Compound, System, Theory, Remark, Gibbs energy barrier at 80 °C (largest rise from the reactants or any minimum reached first) [kJ/mol], "Log10 of the Eyring rate per bond in s⁻¹ (80 °C, 1 mol/L of etchant)"
HF2⁻-induced rupture of the Si–Si bond in the model SiGe cluster SiF3-Si(SiH3)(GeH3)2 in water, "3 additional explicit H₂O, etchant at 1 mol L⁻¹, associative reaction path", ωB97M-V/SMD//B3LYP-D4, this method missed its lab check; the change with temperature is unreliable; a lower path may exist, 33.2, 8.0
Si–H cleavage reaction of SiH(OH)2-H with HF2⁻ in water, "3 additional explicit H₂O, etchant at 1 mol L⁻¹, associative reaction path", ωB97M-V/SMD//B3LYP-D4, this method missed its lab check; the change with temperature is unreliable, 63.1, 3.5